Computed values

formula  system  method  remark  result
a free-standing (110) film of 6 cation layers cut from tetragonal (P42/nmc) Hf0.5Zr0.5O2  indexed on a 3.6 × 3.6 × 5.2 Å cell, Hf and Zr in alternate planes, with 4 H2O taken up on each face per 26 Å² cell  r2SCAN+rVV10  not checked against measurements  mean bond length of O bound to 4 cations (at the surface) 2.22 Å; mean Bader charge of O bound to 4 cations (at the surface) -1.33 e; mean bond length of OH bound to 2 cations (at the surface) 2.21 Å; mean Bader charge of OH bound to 2 cations (at the surface) -0.68 e; mean Bader charge of H2O bound to no cations (at the surface) 0.00 e
vacuum-separated HfO2 (111) slab containing 5 cation planes and constructed from the non-centrosymmetric orthorhombic structure (space group Pca2_1)  polar axis c, with 3 HCl taken up on each face per 45 Å² cell  r2SCAN+rVV10  not checked against measurements  mean bond length of O bound to 4 cations (at the polarization's negative face) 2.20 Å; mean Bader charge of O bound to 4 cations (at the polarization's negative face) -1.33 e; mean bond length of OH bound to 2 cations (at the polarization's negative face) 2.09 Å; mean Bader charge of OH bound to 2 cations (at the polarization's negative face) -0.67 e; mean bond length of H2O bound to 1 cation (at the polarization's negative face) 2.18 Å; mean Bader charge of H2O bound to 1 cation (at the polarization's negative face) 0.02 e
freestanding Ga2O3 membrane with (001) faces and 6 cation layers, taken from the β polymorph (C2/m)  indexed on a 12.2 × 3.0 × 5.8 Å cell, 2×1 cell, with 2 NH3 taken up on each face per 37 Å² cell  r2SCAN+rVV10  not checked against measurements; sensitive to the arrangement of H  mean bond length of O bound to 4 cations (at the face with the higher vacuum level) 2.01 Å; mean Bader charge of O bound to 4 cations (at the face with the higher vacuum level) -1.32 e; mean bond length of OH bound to 1 cation (at the face with the higher vacuum level) 1.83 Å; mean Bader charge of OH bound to 1 cation (at the face with the higher vacuum level) -0.68 e; mean bond length of OH bound to 2 cations (at the face with the higher vacuum level) 1.95 Å; mean Bader charge of OH bound to 2 cations (at the face with the higher vacuum level) -0.69 e
isolated MgO(110) slab of 10 cation planes built from the B1 (Fm-3m) phase  2×2 cell, with 1 H2O taken up on each face per 50 Å² cell  r2SCAN+rVV10  not checked against measurements  mean bond length of O bound to 4 cations (at the surface) 2.02 Å; mean Bader charge of O bound to 4 cations (at the surface) -1.63 e; mean bond length of OH bound to 2 cations (at the surface) 1.99 Å; mean Bader charge of OH bound to 2 cations (at the surface) -0.83 e; mean bond length of OH bound to 3 cations (at the surface) 2.08 Å; mean Bader charge of OH bound to 3 cations (at the surface) -0.87 e
unsupported 6-cation-layer slab model of the (11-20) surface of α-Al2O3 (corundum, R-3c)  indexed on a 4.8 × 4.8 × 13.0 Å cell, with 2 HCl taken up on each face per 36 Å² cell  r2SCAN+rVV10  not checked against measurements  mean bond length of O bound to 4 cations (at the surface) 1.93 Å; mean Bader charge of O bound to 4 cations (at the surface) -1.68 e; mean bond length of OH bound to 2 cations (at the surface) 1.80 Å; mean Bader charge of OH bound to 2 cations (at the surface) -0.84 e; mean bond length of OH bound to 3 cations (at the surface) 1.94 Å; mean Bader charge of OH bound to 3 cations (at the surface) -0.88 e
freestanding (100)-oriented antipolar Pbca ZrO2 thin film with a thickness of 6 cation layers  indexed on a 10.1 × 5.3 × 5.1 Å cell, with 2 H2O taken up on each face per 27 Å² cell  r2SCAN+rVV10  not checked against measurements  mean bond length of O bound to 4 cations (at the surface) 2.18 Å; mean Bader charge of O bound to 4 cations (at the surface) -1.35 e; mean bond length of OH bound to 1 cation (at the surface) 2.00 Å; mean Bader charge of OH bound to 1 cation (at the surface) -0.66 e; mean bond length of OH bound to 2 cations (at the surface) 2.17 Å; mean Bader charge of OH bound to 2 cations (at the surface) -0.69 e
isolated ZnO(110) slab of 16 cation planes built from the B1 (Fm-3m) phase  bare  r2SCAN+rVV10  not checked against measurements  mean bond length of O bound to 4 cations (at the surface) 2.08 Å; mean Bader charge of O bound to 4 cations (at the surface) -1.23 e